First-principles data

TaNb5W2 (I4/mmm)
functional: PET-MAD-S 1.6 (machine-learned potential)
second-order elastic constant C44: 42.08 GPa
νH: 0.363
longitudinal sound speed in the polycrystalline material: 4.016 km s⁻¹
polycrystalline shear wave velocity: 1.865 km s⁻¹
ΘD (elastic): 240.2 K

Hf6MnP2 (#189)
functional: MACE-MPA-0 (machine-learned potential)
second-order elastic constant C44: 88.10 GPa
maximum zone-centre phonon frequency ω_max of the modelled cell: 206.5 cm^-1
νH: 0.374

PtCoGe (#156)
functional: SevenNet-l3i5 (machine-learned potential)
second-order elastic constant C44: 10.01 GPa
νH: 0.453
longitudinal sound speed in the polycrystalline material: 3.817 km s⁻¹
polycrystalline shear wave velocity: 1.114 km s⁻¹
ΘD (elastic): 157.2 K

Co2ZrGe2 (#139)
functional: MACE-MPA-0 (machine-learned potential)
second-order elastic constant C44: 84.95 GPa
νH: 0.318
longitudinal sound speed in the polycrystalline material: 5.857 km s⁻¹
polycrystalline shear wave velocity: 3.026 km s⁻¹
ΘD (elastic): 412.1 K

KCdBi (P4/nmm)
functional: PET-OMAD-S (machine-learned potential)
second-order elastic constant C44: 9.47 GPa
νH: 0.263
longitudinal sound speed in the polycrystalline material: 2.426 km s⁻¹
polycrystalline shear wave velocity: 1.376 km s⁻¹
ΘD (elastic): 142.2 K

Cd3HgZn2Te6 (#156)
functional: PET-OMat-S (machine-learned potential)
second-order elastic constant C44: 13.37 GPa
νH: 0.319

HfMoN (P4/nmm)
functional: MACE-MPA-0 (machine-learned potential)
second-order elastic constant C44: 101.5 GPa
νH: 0.312
longitudinal sound speed in the polycrystalline material: 6.253 km s⁻¹
polycrystalline shear wave velocity: 3.271 km s⁻¹
ΘD (elastic): 460.7 K

RhAu4 (I4/m)
functional: PET-OMat-S (machine-learned potential)
second-order elastic constant C44: 36.85 GPa
νH: 0.416
longitudinal sound speed in the polycrystalline material: 3.302 km s⁻¹
polycrystalline shear wave velocity: 1.251 km s⁻¹
ΘD (elastic): 164.0 K